As₃SbSeTe₅ (space group Cm) was studied in GGA-PBE, where its mean bond length between the As site and its 6 nearest neighbours equals 2.922 Å. AsSbSe₂Te (space group P2/m) was studied in PBE+D3(BJ), where its mean bond length between the As site and its 6 nearest neighbours equals 2.831 Å. As₃Sb (space group Pm) was studied in GGA-PBEsol, where its mean bond length between the As site and its 6 nearest neighbours equals 2.880 Å. Ge₂As₂STe₄ (space group Cm) was studied in r²SCAN, where its mean bond length between the As site and its 6 nearest neighbours equals 2.946 Å. Within LDA, As₅SbSe₄Te₅ (space group Cm) is found to have a mean bond length between the As site and its 6 nearest neighbours of 2.799 Å.